DFT results

Formula  Symmetry  Case  Theory  Remark  Result
W3Ge  Pm-3n  -  AM05  -  density of states within about 0.2 eV of the Fermi level 0.471 states/eV per atom
TiZnGe  P-6m2  -  hybrid DFT (HSE06)  doubtful: it relaxed to a cell whose proportions differ from the given one's by over 8%  density of states within about 0.2 eV of the Fermi level 0.474 states/eV per atom; mean Fermi velocity 3.846 10⁵ m/s; elastic constant C11 36.56 GPa; elastic constant C12 205.3 GPa; elastic constant C13 101.8 GPa; elastic constant C33 180.9 GPa
Pd4Ni  I4/mmm, No. 139  uniaxial [110] strain of -2%  r2SCAN-L  -  density of states within about 0.2 eV of the Fermi level 1.273 states/eV per atom; spin polarisation near the Fermi level -46.55 %; largest spin moment on one atom 0.946 μB
NiAs-type AuSn  -  -  SCAN  -  density of states within about 0.2 eV of the Fermi level 0.301 states/eV per atom; mean Fermi velocity 11.61 10⁵ m/s